First-principles data

Li2NaBO3 (P2_1/m, No. 11) was studied in r²SCAN, where its net magnetic moment equals 0.00 μB per atom.

ScSbTe3 (Pnma) was studied in HSE06+D3, where its net magnetic moment equals 0.00 μB per atom.

Bi2NiYb (P4/nmm, No. 129) was studied in GGA-PBEsol, where its net magnetic moment equals 0.00 μB per atom.

Within HSE, Mo5Li12PoO24 (P1, No. 1) is found to have a net magnetic moment of 0.00 μB per atom.

AlScTe3 (Cmc2_1, No. 36) was studied in HSE06+D3, where its net magnetic moment equals 0.00 μB per atom.

In3Pd4Ge (R3, No. 146) was studied in GGA-PBEsol, where its net magnetic moment equals 0.00 μB per atom.

Within r²SCAN, PbSn3Mo4O16 (Pm) is found to have a net magnetic moment of 0.00 μB per atom.

Nb2Hf6Ba7O24 (R-3m, No. 166) was studied in HSE, where its net magnetic moment equals 0.00 μB per atom.

HfBaAs2 (R-3m, No. 166) was studied in r2SCAN+rVV10, where its net magnetic moment equals 0.00 μB per atom.

Within r²SCAN, Zr28Ti8In9Pb3C20Bi8As (P3m1, No. 156) is found to have a net magnetic moment of 0.00 μB per atom.

Within HSEsol, zincblende MgSe is found to have a net magnetic moment of 0.00 μB per atom.

Within r2SCAN+rVV10, Hg32Be7TcSe40 (P-4) is found to have a net magnetic moment of 0.00 μB per atom.

Within r2SCAN+U, CrMgO4 (Cmcm, No. 63) is found to have a net magnetic moment of 0.00 μB per atom.

Within r²SCAN, Th2GeC (R-3m) is found to have a net magnetic moment of 0.00 μB per atom.

Hf5As4 (P-3m1, No. 164) was studied in r²SCAN, where its net magnetic moment equals 0.00 μB per atom.

WTiO4 (P2_1/c, No. 14) was studied in HSEsol, where its net magnetic moment equals 0.00 μB per atom.

Within r2SCAN+rVV10, Y3Ge5Br (Cmcm, No. 63) is found to have a net magnetic moment of 0.00 μB per atom.

BeNiO3 (R-3) was studied in r2SCAN+rVV10, where its net magnetic moment equals 0.00 μB per atom.

Within r2SCAN+rVV10, CdCu2SiSe4 (P-42m, No. 111) is found to have a net magnetic moment of 0.00 μB per atom.

Ru2PdBa3O9 (P6_3/mmc, No. 194) was studied in r²SCAN, where its net magnetic moment equals 0.00 μB per atom.

AlMgBO4 (P2_1, No. 4) was studied in r²SCAN, where its net magnetic moment equals 0.00 μB per atom.

AlLiSi2N4 (Pmn2_1, No. 31) was studied in r²SCAN, where its net magnetic moment equals 0.00 μB per atom.

Al2Dy2SrO7 (I4/mmm, No. 139) was studied in r²SCAN (remark: 4f moments left out), where its net magnetic moment equals 0.00 μB per atom.

Within r2SCANh, Ti15HgCa16O48 (P-1, No. 2) is found to have a net magnetic moment of 0.00 μB per atom.